Simulation summary

* BaSrBiAt [R3m]: r2SCAN+rVV10 density-of-states mass of conduction electrons 1.0 m_e, electron effective density of states (Nc) at room temperature 2.6e+19 cm^-3, energy of the next conduction band above the lowest one 1.26 eV, hole mass 1.6 m_e, valence-band density-of-states effective mass 2.5 m_e, valence band effective density of states Nv at room temperature 9.7e+19 cm^-3
* tetragonal Ba1 Ce2 Mn1 S5 [I4/mcm]: r2SCAN density-of-states mass of conduction electrons 0.62 m_e, electron effective density of states (Nc) at room temperature 1.2e+19 cm^-3, ΔE to next CB (same spin) 0.19 eV, energy of the opposite-spin conduction band minimum above the CBM 0.31 eV, hole mass 31 m_e, valence-band density-of-states effective mass 8.9 m_e
* trigonal Bi1 Ga1 O6 W1 [P-31c]: r2SCAN density-of-states mass of conduction electrons 1.5 m_e, electron effective density of states (Nc) at room temperature 4.5e+19 cm^-3, energy of the next conduction band above the lowest one 0.62 eV, hole mass 0.59 m_e, valence-band density-of-states effective mass 0.57 m_e, valence band effective density of states Nv at room temperature 1.1e+19 cm^-3
* monoclinic Mg1 S4 Sb2 [C2/m]: r2SCAN+rVV10 density-of-states mass of conduction electrons 0.44 m_e, electron effective density of states (Nc) at room temperature 7.2e+18 cm^-3, energy of the next conduction band above the lowest one 1.11 eV, hole mass 0.91 m_e, valence-band density-of-states effective mass 1.1 m_e, valence band effective density of states Nv at room temperature 2.9e+19 cm^-3
* trigonal Ba1 Bi2 Mg2 [P-3m1]: r2SCAN+rVV10 density-of-states mass of conduction electrons 1.3 m_e, electron effective density of states (Nc) at room temperature 3.6e+19 cm^-3, energy of the next conduction band above the lowest one 0.34 eV, hole mass 0.40 m_e, valence-band density-of-states effective mass 0.80 m_e, valence band effective density of states Nv at room temperature 1.8e+19 cm^-3
* triclinic C8H14O12Zn [P-1]: r2SCAN+rVV10 density-of-states mass of conduction electrons 4.3 m_e, electron effective density of states (Nc) at room temperature 2.2e+20 cm^-3, energy of the next conduction band above the lowest one 0.45 eV, hole mass 15 m_e, valence-band density-of-states effective mass 12 m_e, valence band effective density of states Nv at room temperature 1e+21 cm^-3
* monoclinic Mn(N2H5)Cl3·2H2O [P21/c]: r2SCAN+U+rVV10 density-of-states mass of conduction electrons 0.60 m_e, electron effective density of states (Nc) at room temperature 1.2e+19 cm^-3, ΔE to next CB (same spin) 0.26 eV, valence-band density-of-states effective mass 25 m_e, valence band effective density of states Nv at room temperature 3.2e+21 cm^-3, VB1–VB2 splitting in the spin channel of the VBM 0.00 eV
* triclinic Cl8 Np1 Rb2 [P-1]: r2SCAN+rVV10 density-of-states mass of conduction electrons 9.7 m_e, electron effective density of states (Nc) at room temperature 7.6e+20 cm^-3, ΔE to next CB (same spin) 0.00 eV, energy of the opposite-spin conduction band minimum above the CBM 0.46 eV, valence-band density-of-states effective mass 16 m_e, valence band effective density of states Nv at room temperature 1.6e+21 cm^-3
* monoclinic Hf2 Li1 Na3 Se6 [C2/m]: r2SCAN density-of-states mass of conduction electrons 0.81 m_e, electron effective density of states (Nc) at room temperature 1.8e+19 cm^-3, energy of the next conduction band above the lowest one 0.26 eV, hole mass 0.70 m_e, valence-band density-of-states effective mass 1.4 m_e, valence band effective density of states Nv at room temperature 3.9e+19 cm^-3
* LuSc3(BO3)4 [P-1]: r2SCAN density-of-states mass of conduction electrons 1.9 m_e, electron effective density of states (Nc) at room temperature 6.8e+19 cm^-3, energy of the next conduction band above the lowest one 0.07 eV, hole mass 2.3 m_e, valence-band density-of-states effective mass 4.2 m_e, valence band effective density of states Nv at room temperature 2.2e+20 cm^-3
* rhombohedral Bi1 Rb1 S2 [R3m]: r2SCAN+rVV10 density-of-states mass of conduction electrons 0.35 m_e, electron effective density of states (Nc) at room temperature 5.1e+18 cm^-3, energy of the next conduction band above the lowest one 1.48 eV, hole mass 1.8 m_e, valence-band density-of-states effective mass 11 m_e, valence band effective density of states Nv at room temperature 9.7e+20 cm^-3
* rhombohedral ordered CdSe0.25S0.75 [R3m]: r2SCAN+rVV10 density-of-states mass of conduction electrons 0.14 m_e, electron effective density of states (Nc) at room temperature 1.3e+18 cm^-3, energy of the next conduction band above the lowest one 1.42 eV, hole mass 1.0 m_e, valence-band density-of-states effective mass 2.2 m_e, valence band effective density of states Nv at room temperature 8.1e+19 cm^-3
* MnSe [Amm2]: r2SCAN density-of-states mass of conduction electrons 0.87 m_e, electron effective density of states (Nc) at room temperature 2e+19 cm^-3, ΔE to next CB (same spin) 0.18 eV, hole mass 0.94 m_e, valence-band density-of-states effective mass 2.8 m_e, valence band effective density of states Nv at room temperature 1.2e+20 cm^-3
* trigonal Ce1 F6 Pd1 [P-31c]: r2SCAN density-of-states mass of conduction electrons 46 m_e, electron effective density of states (Nc) at room temperature 7.9e+21 cm^-3, ΔE to next CB (same spin) 0.00 eV, hole mass 13 m_e, valence-band density-of-states effective mass 14 m_e, valence band effective density of states Nv at room temperature 1.3e+21 cm^-3
* tetragonal Bi1 Ca2 K2 Sb1 [P4mm]: r2SCAN+rVV10 density-of-states mass of conduction electrons 0.36 m_e, electron effective density of states (Nc) at room temperature 5.3e+18 cm^-3, energy of the next conduction band above the lowest one 0.08 eV, hole mass 3.8 m_e, valence-band density-of-states effective mass 8.5 m_e, valence band effective density of states Nv at room temperature 6.2e+20 cm^-3
* tetragonal F5 H8 N1 [I41/a]: r2SCAN+rVV10 density-of-states mass of conduction electrons 0.62 m_e, electron effective density of states (Nc) at room temperature 1.2e+19 cm^-3, energy of the next conduction band above the lowest one 2.96 eV, hole mass 34 m_e, valence-band density-of-states effective mass 33 m_e, valence band effective density of states Nv at room temperature 4.8e+21 cm^-3